{"formula": "Br4Nb", "sg": "C2/m", "case": "(001) facet, terminated by 2 Br, with Br beneath", "xc": "r2SCAN+rVV10", "tensile surface stress averaged over directions [N/m]": 0.0}
{"formula": "olivine-type Mg2Se4Si", "case": "(011) facet, terminated by a half layer of MgSe2, with Mg beneath", "xc": "r²SCAN", "filled surface states above valence top [eV]": 0.15, "empty surface states below conduction bottom [eV]": 0.60, "tensile surface stress averaged over directions [N/m]": 0.0}
{"formula": "NdEr3S6", "sg": "P21/m", "case": "Mg on Er's site, site 2e at 0.16 0.25 0.59, in the growth that favours it most", "xc": "r2SCAN with HSE06 band edges", "remark": "further charges may be stable", "formation energy with Fermi level in mid gap [eV]": 0.38}
{"formula": "AlMo2W", "sg": "Ama2", "case": "(011) facet, terminated by a half layer of Mo, with WMoAl beneath", "xc": "r²SCAN", "work function [eV]": 4.32}
{"formula": "HgZn2Se3", "sg": "Cc", "case": "Tm on Hg's site", "xc": "r2SCAN+rVV10 with HSE06 band edges", "remark": "4f levels left out", "transition level above valence band (+1/0) [eV]": 1.43, "transition level below conduction band (+1/0) [eV]": 0.01}
{"formula": "Ba2O6SbSc", "sg": "Fm-3m", "case": "vacancy on the Sc sublattice", "xc": "r2SCAN with HSE06 band edges", "remark": "further charges may be stable", "unpaired electrons (charge +3)": 0.00, "unpaired electrons (charge +2)": 1, "unpaired electrons (charge +1)": 2, "unpaired electrons (charge -2)": 1, "unpaired electrons (charge -3)": 0.00}
{"formula": "BaBrHO", "sg": "Pnma", "case": "native Br interstitial", "xc": "r2SCAN with HSE06 band edges", "emission width at 300 K (electron capture at charge 0) [eV]": 0.62}
{"formula": "wurtzite AlN", "case": "Ge on the Al site adjacent to Hf on the Al site", "xc": "PBE0", "binding energy (positive if they attract) (Ge_Al(+1) + Hf_Al(+1) → Ge_Al–Hf_Al(+2)) [eV]": -0.56, "binding energy (positive if they attract) (Ge_Al(-1) + Hf_Al(+1) → Ge_Al–Hf_Al(0)) [eV]": 1.16, "binding energy (positive if they attract) (Ge_Al(-1) + Hf_Al(0) → Ge_Al–Hf_Al(-1)) [eV]": 1.37, "binding energy (positive if they attract) (Ge_Al(-1) + Hf_Al(-1) → Ge_Al–Hf_Al(-2)) [eV]": 1.46}